Computed values

Calculations on TiAu3 [Pmmn] with vdW-DF-cx yield a volume of 17 Å³ per atom.